DFT results

crystal & symmetry & case & method & remark & result \\
\hline
CaSn$_{4}$Te$_{5}$ & R$\bar{3}$m, No. 166 & - & r²SCAN+rVV10 & - & heat of formation -0.6 eV atom⁻¹ \\
La$_{2}$HgO$_{2}$S$_{2}$ & C2/m, No. 12 & - & hybrid DFT (HSE06) & - & calculated E$_{gap}$ 3.2 eV \\
(311)-oriented La$_{5}$B$_{2}$N$_{6}$ surface & C2/m, No. 12 & - & DFT (r2SCAN) & - & surface energy 1.0 J/m² \\
Er$_{2}$HfS$_{5}$ & Pnma, No. 62 & - & HSE06 with spin-orbit coupling where it matters, averaged at 300 K, over all directions & without spin-orbit coupling & ⟨m$_{h}$*⟩ (HSE06) 0.73 m0 \\
Be$_{2}$GeSiN$_{4}$ & I$\bar{4}$, No. 82 & Sb atom occupying a Ge lattice site & the study of a defect (r²SCAN, against HSE06's band edges, with one trapped carrier's self-interaction removed) & - & energy of formation of the defect with the Fermi energy at the gap centre, in the growth limit that favours it 2.74 eV \\
AlSiTe & R$\bar{3}$m, No. 166 & - & DFT (r2SCAN) & - & minimum directional electron effective mass 0.58 m0; m*$_{e}$ along the heaviest axis 1.18 m0; interband spacing to the next-higher band at the electron band edge 0.12 eV; minimum CB to CB+1 separation ΔE$_{min}$ around the CBM 0.01 eV; splitting between the spin-up and spin-down conduction band minima 0.00 eV; hole effective mass in the lightest direction 0.19 m0 \\
(001)-oriented beta′-MoO$_{3}$ surface & - & - & DFT (r2SCAN) & - & r²SCAN adsorption energy of H$_{2}$O -0.86 eV \\
(131)-oriented Ta$_{3}$GaN surface & Cmcm, No. 63 & - & the study of adsorption in HSE06+D4 (starting from r²SCAN's structures) & on one of two sides that nearly tie & HSE06-D4 adsorption energy of OH -2.334 eV \\